According to r²SCAN, Sc5Zr5Ge6 (Amm2) has a bulk modulus of 111 GPa.

According to r²SCAN, Ac3MgAlS7 (P63) has a volume of 25 Å³ per atom.

According to r²SCAN with spin–orbit coupling, K3Tl3HgBr8 (R-3m) has a valence spin splitting of 0.00 meV, a valence spin splitting coefficient α of 0.00 eV Å, a conduction spin splitting of 0.00 meV and a conduction spin splitting coefficient α of 0.00 eV Å.

At the r²SCAN level, Ga2PtNiLa (P4/nmm, tetragonal) shows a mean Bader basin volume (La) of 21.2 Å³, a mean Bader basin volume (Ni) of 15.9 Å³, a mean Bader basin volume (Pt) of 25.4 Å³ and a mean Bader basin volume (Ga) of 15.1 Å³.